Simulation summary

r²SCAN run on Mg4Hf4Cu3AgZn4 (P-43m) finished: calculated band gap = 0.00 eV
HSE12 run on UWN4 (P4/mmm) finished: calculated band gap = 0.00 eV
rVV10 run on C16H4Cl4N4 (P-1), at 4 GPa finished: calculated band gap = 1.41 eV
HSE06 run on Pb4SSe2Te (I-42m) finished: calculated band gap = 1.02 eV
BEEF-vdW run on Ag3AuIn5Sn3 (Cm) finished: calculated band gap = 0.00 eV
TASK run on ZnO (R3m), -3% biaxial strain in the (10-10) plane finished: calculated band gap = 1.99 eV [experimental value: unstrained ZnO (P63mc): band gap 3.2 eV (300 K)]
HISS+SOC run on BaSrZr2O6 (R3m), at 5 GPa finished: calculated band gap = 5.74 eV
SOGGA11-X run on Si5Ge6C (P3m1), -1.5% uniaxial strain along [0001] (remark: doubtful) finished: calculated band gap = 0.78 eV
HSEsol run on ScIr2In (Fm-3m) finished: calculated band gap = 0.00 eV
r²SCAN run on Co2Pt2Ni3Al7 (P4/mmm), +2% biaxial strain in the (001) plane, other dimensions held finished: calculated band gap = 0.00 eV
r2SCAN0 run on In4PAsBiSb (Pm) (remark: doubtful) finished: calculated band gap = 0.37 eV
r2SCAN+D3(BJ) run on Bi4Te3 (R-3m), on the lattice of Bi4Se3 finished: calculated band gap = 0.00 eV
HSE06 run on SrCaY4O8 (F-43m), -1.6% biaxial strain in the (001) plane finished: calculated band gap = 5.56 eV
r²SCAN run on Be4Mg2SeTe5 (Cm) finished: calculated band gap = 2.58 eV
PBEsol run on Zr4NbN5 (R-3m) finished: calculated band gap = 0.00 eV
HSE06+D3(BJ) run on ScSeCl7 (P1), on the lattice of AlSeCl7 finished: calculated band gap = 4.17 eV
PBEsol run on Cr8Ir (I4/mmm), +3% uniaxial strain along [001] finished: calculated band gap = 0.00 eV
HSE06 run on La2YAlO6 (I4/m) finished: calculated band gap = 4.77 eV
HSE06+D3 run on Hf2PdS6 (P-1) finished: calculated band gap = 1.59 eV
r2SCAN+D3(BJ) run on Si2H4O2SSe (Pc), at 3 GPa finished: calculated band gap = 3.47 eV
HSE06 run on Bi2AlS4I (C2/m), -2% biaxial strain in the (001) plane finished: calculated band gap = 1.96 eV
HSE06+D3 run on C7H3ClN2O2 (P-1), +1.6% uniaxial strain along [010] finished: calculated band gap = 3.83 eV
WC run on SrRhHgGa2 (P4/mmm), on the lattice of SrCoHgGa2 finished: calculated band gap = 0.00 eV
HSE06+D3 run on GaCl3 (P-1), at 8 GPa finished: calculated band gap = 4.67 eV